crystal; system; theory; remark; product-state energy referenced to the neutral dangling bond alone, gaseous H2 and a hole at the valence band edge of GaN [eV]
dangling bond on an N atom bonded to three Ga, near the Al2O3–GaN(0001) interface; 1.1 Å into the GaN from interface 2, the N face, (000-1), of GaN against Al2O3, total charge +1, reaction: among the atoms of N-H + H on an anion, a step that breaks N-H and O-H and forms N-H, Al-O and O-H; HISS; "one path at one site in one model; not checked against measurements"; -5.28
N DB with two Si back bonds near the Si3N4/GaN interfaces on the polar faces; 2.4 Å into the amorphous Si3N4 from interface 2, the N face, (000-1), of GaN against Si3N4, total charge +1, reaction: N-H + H on an anion → bare N + H2; hybrid DFT (HSE06); "one path at one site in one model; the atom ends bonded to another, not bare; not checked against measurements"; -1.47